Calculated properties

cubic ScCrNi₄ [F-43m, cubic] / DFT (r2SCAN) / Sc 3d electron count per atom (filled states): 2.0 / centre of gravity of the occupied Sc 3d states with respect to the Fermi energy: -2.37 eV / Cr 3d electron count per atom (filled states): 5.0 / centre of gravity of the occupied Cr 3d states with respect to the Fermi energy: -1.69 eV / Ni 3d electron count per atom (filled states): 8.8 / centre of gravity of the occupied Ni 3d states with respect to the Fermi energy: -2.09 eV
orthorhombic Li₂AgBr₃ [Imm2, orthorhombic] / r2SCAN+rVV10 / Ag 4d electron count per atom (filled states): 9.9 / VBM-referenced center of mass of the occupied Ag 4d partial DOS: -1.85 eV / Br 4p electron count per atom (filled states): 5.7 / VBM-referenced center of mass of the occupied Br 4p partial DOS: -2.17 eV
cubic NiAuSn [F-43m, cubic] / DFT (r2SCAN) / Sn 5p electron count per atom (filled states): 2.8 / centre of gravity of the occupied Sn 5p states with respect to the Fermi energy: -3.62 eV
monoclinic BaAg₂GeSeS₃ [Cm, monoclinic] / r2SCAN+rVV10 / Ag 4d electron count per atom (filled states): 9.8 / VBM-referenced center of mass of the occupied Ag 4d partial DOS: -3.97 eV / Ba 5p electron count per atom (filled states): 6.0 / VBM-referenced center of mass of the occupied Ba 5p partial DOS: -13.30 eV / Ge 4s electron count per atom (filled states): 1.2 / VBM-referenced center of mass of the occupied Ge 4s partial DOS: -11.06 eV
tetragonal YZrP [I4/mmm, tetragonal] / DFT (r2SCAN) / Y 4d electron count per atom (filled states): 2.2 / centre of gravity of the occupied Y 4d states with respect to the Fermi energy: -2.23 eV / Zr 4d electron count per atom (filled states): 3.2 / centre of gravity of the occupied Zr 4d states with respect to the Fermi energy: -1.84 eV / P 3p electron count per atom (filled states): 3.8 / centre of gravity of the occupied P 3p states with respect to the Fermi energy: -3.69 eV
hexagonal Zr₃Ti₂Pt₃ [P6₃/mcm, hexagonal] / DFT (r2SCAN) / Zr 4d electron count per atom (filled states): 3.0 / centre of gravity of the occupied Zr 4d states with respect to the Fermi energy: -2.21 eV / Ti 3d electron count per atom (filled states): 2.9 / centre of gravity of the occupied Ti 3d states with respect to the Fermi energy: -1.79 eV / Pt 5d electron count per atom (filled states): 8.8 / centre of gravity of the occupied Pt 5d states with respect to the Fermi energy: -4.21 eV
rhombohedral YSc₂MgPt₄ [R-3m, rhombohedral] / DFT (r2SCAN) / Y 4d electron count per atom (filled states): 2.1 / centre of gravity of the occupied Y 4d states with respect to the Fermi energy: -2.98 eV / Sc 3d electron count per atom (filled states): 1.8 / centre of gravity of the occupied Sc 3d states with respect to the Fermi energy: -2.91 eV / Pt 5d electron count per atom (filled states): 9.1 / centre of gravity of the occupied Pt 5d states with respect to the Fermi energy: -3.53 eV
orthorhombic LaAsSe [Cmce, orthorhombic] / r2SCAN+rVV10 / La 5d electron count per atom (filled states): 1.9 / La 4f electron count per atom (filled states): 0.2 / centre of gravity of the occupied La 4f states with respect to the Fermi energy: -1.58 eV / As 4s electron count per atom (filled states): 1.7 / centre of gravity of the occupied As 4s states with respect to the Fermi energy: -10.28 eV / As 4p electron count per atom (filled states): 3.4
Eu2NiH6 [I4/mmm] / DFT (r2SCAN) / H 1s electron count per atom (filled states): 1.1 / centre of gravity of the occupied H 1s states with respect to the Fermi energy: -4.82 eV
monoclinic SrCa₃Pd [Pm, monoclinic] / DFT (r2SCAN) / Pd 4d electron count per atom (filled states): 9.7 / centre of gravity of the occupied Pd 4d states with respect to the Fermi energy: -2.94 eV
triclinic C₃₅H₃₈O₅ [P1, triclinic] / r2SCAN+rVV10 / C 2p electron count per atom (filled states): 2.9 / VBM-referenced center of mass of the occupied C 2p partial DOS: -4.16 eV / H 1s electron count per atom (filled states): 0.7 / VBM-referenced center of mass of the occupied H 1s partial DOS: -5.07 eV / O 2p electron count per atom (filled states): 4.7 / VBM-referenced center of mass of the occupied O 2p partial DOS: -3.62 eV
monoclinic PbGdF₅ [C2/c, monoclinic] / DFT (r2SCAN) / Gd 4f electron count per atom (filled states): 7.1 / VBM-referenced center of mass of the occupied Gd 4f partial DOS: -1.23 eV / F 2p electron count per atom (filled states): 5.6 / VBM-referenced center of mass of the occupied F 2p partial DOS: -2.19 eV
PdSbAs [P213] / DFT (r2SCAN) / Pd 4d electron count per atom (filled states): 9.1 / centre of gravity of the occupied Pd 4d states with respect to the Fermi energy: -3.90 eV / Sb 5s electron count per atom (filled states): 1.7 / centre of gravity of the occupied Sb 5s states with respect to the Fermi energy: -9.24 eV / Sb 5p electron count per atom (filled states): 3.1 / centre of gravity of the occupied Sb 5p states with respect to the Fermi energy: -3.26 eV
tetragonal Cs₅BrCl₄ [I4/m, tetragonal] / r2SCAN+rVV10 / Cs 5p electron count per atom (filled states): 6.0 / VBM-referenced center of mass of the occupied Cs 5p partial DOS: -6.16 eV / Br 4p electron count per atom (filled states): 5.8 / VBM-referenced center of mass of the occupied Br 4p partial DOS: -0.28 eV / Cl 3p electron count per atom (filled states): 5.8 / VBM-referenced center of mass of the occupied Cl 3p partial DOS: -0.59 eV
rhombohedral Na₄CeAc₃S₈ [R-3m, rhombohedral] / r2SCAN+rVV10 / S 3p electron count per atom (filled states): 4.8 / VBM-referenced center of mass of the occupied S 3p partial DOS: -2.89 eV
tetragonal SrTaIr₂Al [I-4m2, tetragonal] / DFT (r2SCAN) / Ta 5d electron count per atom (filled states): 3.9 / centre of gravity of the occupied Ta 5d states with respect to the Fermi energy: -3.09 eV / Ir 5d electron count per atom (filled states): 8.1 / centre of gravity of the occupied Ir 5d states with respect to the Fermi energy: -3.31 eV / Al 3p electron count per atom (filled states): 2.2 / centre of gravity of the occupied Al 3p states with respect to the Fermi energy: -3.77 eV
monoclinic Ba₈MgAu₄ [C2/m, monoclinic] / DFT (r2SCAN) / Ba 5p electron count per atom (filled states): 6.0 / centre of gravity of the occupied Ba 5p states with respect to the Fermi energy: -14.56 eV / Au 5d electron count per atom (filled states): 9.8 / centre of gravity of the occupied Au 5d states with respect to the Fermi energy: -4.79 eV
orthorhombic La₂Ga₃Sn₃ [Pmmm, orthorhombic] / DFT (r2SCAN) / Ga 4p electron count per atom (filled states): 1.7 / centre of gravity of the occupied Ga 4p states with respect to the Fermi energy: -2.73 eV / Sn 5s electron count per atom (filled states): 1.4 / centre of gravity of the occupied Sn 5s states with respect to the Fermi energy: -7.03 eV / Sn 5p electron count per atom (filled states): 2.4 / centre of gravity of the occupied Sn 5p states with respect to the Fermi energy: -2.54 eV
tetragonal MnPt₉Sb₂ [P4/mmm, tetragonal] / DFT (r2SCAN) / Mn 3d electron count per atom (filled states): 5.4 / centre of gravity of the occupied Mn 3d states with respect to the Fermi energy: -3.12 eV / Pt 5d electron count per atom (filled states): 9.1 / centre of gravity of the occupied Pt 5d states with respect to the Fermi energy: -3.57 eV / Sb 5s electron count per atom (filled states): 1.7 / centre of gravity of the occupied Sb 5s states with respect to the Fermi energy: -10.48 eV
cubic Ca₆PuO₈ [Fm-3m, cubic] / r2SCAN+U / Pu 6d electron count per atom (filled states): 1.5 / VBM-referenced center of mass of the occupied Pu 6d partial DOS: -3.98 eV / Pu 5f electron count per atom (filled states): 5.0 / VBM-referenced center of mass of the occupied Pu 5f partial DOS: -0.90 eV / O 2p electron count per atom (filled states): 5.2 / VBM-referenced center of mass of the occupied O 2p partial DOS: -3.05 eV
orthorhombic Ta₆NbPd [Cmmm, orthorhombic] / DFT (r2SCAN) / Ta 5d electron count per atom (filled states): 4.0 / centre of gravity of the occupied Ta 5d states with respect to the Fermi energy: -1.89 eV / Nb 4d electron count per atom (filled states): 4.4 / centre of gravity of the occupied Nb 4d states with respect to the Fermi energy: -1.81 eV / Pd 4d electron count per atom (filled states): 9.0 / centre of gravity of the occupied Pd 4d states with respect to the Fermi energy: -4.10 eV
monoclinic Ca₃Ni₄Sn₂ [C2/m, monoclinic] / DFT (r2SCAN) / Ni 3d electron count per atom (filled states): 9.0 / centre of gravity of the occupied Ni 3d states with respect to the Fermi energy: -1.56 eV / Sn 5s electron count per atom (filled states): 1.6 / centre of gravity of the occupied Sn 5s states with respect to the Fermi energy: -8.00 eV / Sn 5p electron count per atom (filled states): 3.6 / centre of gravity of the occupied Sn 5p states with respect to the Fermi energy: -2.95 eV
tetragonal YPt₄Au₈ [I4/mmm, tetragonal] / DFT (r2SCAN) / Y 4d electron count per atom (filled states): 1.8 / centre of gravity of the occupied Y 4d states with respect to the Fermi energy: -3.76 eV / Pt 5d electron count per atom (filled states): 9.1 / centre of gravity of the occupied Pt 5d states with respect to the Fermi energy: -2.93 eV / Au 5d electron count per atom (filled states): 9.7 / centre of gravity of the occupied Au 5d states with respect to the Fermi energy: -4.21 eV
tetragonal Zr₂TiPd [P4/mmm, tetragonal] / DFT (r2SCAN) / Zr 4d electron count per atom (filled states): 3.1 / centre of gravity of the occupied Zr 4d states with respect to the Fermi energy: -1.77 eV / Ti 3d electron count per atom (filled states): 2.9 / centre of gravity of the occupied Ti 3d states with respect to the Fermi energy: -1.11 eV / Pd 4d electron count per atom (filled states): 9.2 / centre of gravity of the occupied Pd 4d states with respect to the Fermi energy: -3.87 eV